Simulation summary

Task: estimate the PBEsol result for Mg2Sb3As (space group Cm).
Answer: MgSb$_{2}$–MgAs$_{2}$ mixing energy (Cmce endmembers as reference) 7.876 meV/atom

Q: What does PBEsol give for Mg$_{3}$SbAs$_{5}$ (space group Cc, monoclinic)?
A: The MgSb$_{2}$–MgAs$_{2}$ mixing energy (Cmce endmembers as reference) is 13.13 meV/atom.